DFT results

Task: estimate the r2SCAN result for titanium (Ti) (space group R-3m) (+1.6% uniaxial strain along [1-100]).
Answer: length of lattice vector c 21.00 Å, crystal density 4.552 g cm⁻³, ⟨d_NN⟩ 2.860 Å, shortest center-to-vertex distance in the Ti coordination polyhedron 2.860 Å, first-shell Ti bond distance (max.) 2.957 Å and strain averaged over the two transverse directions -0.519 %
When unstrained Ti (P63/mmc) is measured, the density is 4540 kg/m³ (at STP).

Task: estimate the PBEsol result for BaMn2NP (space group Cmcm) (remark: not the ground state; doubtful).
Answer: length of lattice vector c 6.726 Å